Simulation summary

rSCAN predicts that a S_Se center (site 1 of 3) in a sheet of ordered WSe₁.₅Te₀.₅ (S doping level: 8.33%) (remark: doubtful) has an ionization energy of 5.37 eV. DFT-HSE06 gives the (101̄1) facet of Li₆UO₆ (space group #166) (10.3 Å thick) an ionization energy of 5.71 eV. DFT-HSE06 gives the (100) surface of Na5InO4 (space group Pmmn) (11.0 Å film) an ionization energy of 4.76 eV. HISS+SOC predicts that the (112̄0) facet of CdZn₄Se₄Te (space group #160) (6.1 Å thick) has an ionization energy of 6.24 eV.